Computed values

crystal	symmetry	functional	result
TaMnRhPt	Pmmm	DFT (r2SCAN)	volume per atom 14.8 Å3/atom
Cu2ZnSnSeS3	P1	DFT (r2SCAN)	energy separation ΔE to the next valence band 0.02 eV
Cm2H4Te	R-3m	r²SCAN shifted to the HSE06 gap	calculated absorption edge offset above E_g 0.55 eV; direct absorption onset at α = 10 μm⁻¹ 2.91 eV; direct contribution to the absorption coefficient at 589 nm 0.00 per μm; theoretical maximum power conversion efficiency of a 0.5 μm thick solar cell from direct absorption 7.8 %
La4Pd3Au5	Pm	DFT (r2SCAN)	number of 5d electrons per lanthanum atom in filled states 2.1; band center ε_5d − E_F of occupied La states -2.71 eV; number of 4f electrons per lanthanum atom in filled states 0.2; band center ε_4f − E_F of occupied La states -2.54 eV; number of 4d electrons per palladium atom in filled states 9.3; band center ε_4d − E_F of occupied Pd states -3.07 eV